According to PBEsol, the (010) face of Hf-Mo-Pd compound Hf₃Mo₂Pd in No. 65 (film 20.6 angstroms in thickness) has a work function φ of 4.51 eV.
At the r2SCAN level, a L12 titanium trialuminide(111) slab in No. 221 (film 6.8 angstroms in thickness) shows a work function φ of 4.58 eV.
At the rev-vdW-DF2 level, a sheet of TaMo4S10 in Cm (2 layers) shows a work function φ of 5.88 eV.
At the SG4 level, the (010) face of Ba₂IrO₃ (barium iridium oxide) in No. 71 (film 4.0 angstroms in thickness) (remark: doubtful) shows a work function φ of 1.44 eV.